First-principles data

HISS run on As vacancy with added H near the interface of Al₂O₃ on cation-terminated In₀.₅Ga₀.₅As(001), 2.0 Å from interface 1 into the In₀.₅Ga₀.₅As, whose upper (001) face is cation-terminated and abuts Al₂O₃ (remark: one site in one model; shallow levels aren't counted; the passivant doesn't stay bonded at the defect; includes a wider rearrangement of the stack; its depth differs with its charge) finished: most stable defect charge state with the Fermi energy at the valence-band maximum of In₀.₅Ga₀.₅As = 4 e, favored charge state under n-type-limit conditions, EF = EC of In₀.₅Ga₀.₅As = 0.00 e
TASK run on As_Ga near the interface of pseudomorphic In₀.₅Ga₀.₅As on InP(001), 5.2 Å inside the In₀.₅Ga₀.₅As layer from interface no. 1, 4-fold As coordination (remark: one site in one model; shallow levels aren't counted) finished: most stable defect charge state with the Fermi energy at the valence-band maximum of In₀.₅Ga₀.₅As = 2 e, favored charge state under n-type-limit conditions, EF = EC of In₀.₅Ga₀.₅As = 0.00 e